RuCo2 [P-3m1]
functional: vdW-DF-C09
remark: doubtful: it includes the strain energy of another functional's geometry
E_f: 0.20 eV/atom

Ba2PCl [R-3m], Cl_P^{0}, supercell size: 28 atoms, reference: pure elements
functional: PBEsol+D3
remark: doubtful: it includes the strain energy of another functional's geometry
formation energy: -1.20 eV

Al2PAs [P-3m1]
functional: GGA-PBE
unit cell dimension a: 3.692 Å
c-axis lattice parameter: 23.56 Å

Ru2IrAg [Pmmm], Pd_Ru, 25% Pd doping
functional: GGA-PBE
unit cell dimension a: 2.750 Å
cell parameter along the b axis: 3.859 Å
c-axis lattice parameter: 5.681 Å
avg. dopant–NN distance (12 neighbors): 2.788 Å
ΔV_atom/V_atom: 0.933 %

Ti2NCl [P-6m2], C_N, 1/9 substitution
functional: LDA
near-Fermi-level density of states (DOS, window half-width ≈ 0.4 eV): 0.610 states/eV per atom

EuS [Fm-3m], (110) surface, 6.1 Å film
functional: MACE-MPA-0 (machine-learned potential)
surface energy σ: 0.90 J m⁻²

BaSrRu2O6 [Amm2], neutral Ru interstitial, 30-atom cell, from the pure elements
functional: MACE-MPA-0 (machine-learned potential)
formation energy: 2.55 eV

BiSbTe3 [R-3m], 2D sheet, 3L
functional: LDA
E_vac − E_CBM: 4.69 eV

magnesium germanium nitride (MgGeN2) [P3m1], (11-20)-oriented surface, film thickness 12.8 Å
functional: PBE0@PBE
E_vac − E_CBM: 3.34 eV

Li2PbGeSe4 [I-4], Sn substituting for Pb, 1 in 4
functional: GGA-PBEsol
unit cell dimension a: 6.013 Å
c-axis lattice parameter: 12.06 Å
avg. dopant–NN distance (4 neighbors): 2.871 Å
ΔV_atom/V_atom: -0.279 %

HgZnSeTe [R3m]
functional: PET-MAD-S 1.6+D3(BJ) (machine-learned potential)
remark: without LO-TO splitting
highest-frequency Γ mode without LO–TO splitting: 180 cm^-1

LaSO(110) slab [Cmce], film thickness 10.9 Å
functional: r²SCAN
E_vac − E_CBM: 1.60 eV

WMoSi4 [P2]
functional: LDA
remark: doubtful: it includes the strain energy of another functional's geometry
E_f: -0.46 eV/atom

Ga2Al2P3As [Cm], (010) surface, 7.9 Å film
functional: r2SCAN+rVV10
calculated Eg: 1.55 eV

CdZnSeTe(11-20) slab [R3m], film thickness 6.3 Å
functional: GGA-PBE
calculated Eg^dir: 1.688 eV

ZnO [P42/mnm], neutral O vacancy, 32-atom cell
functional: PBE0@PBE
calculated largest spacing between adjacent energy levels near the Fermi level: 3.283 eV
calculated E_LUMO − E_HOMO: 3.283 eV
experiment: undoped ZnO (P63mc): band gap 3.44 eV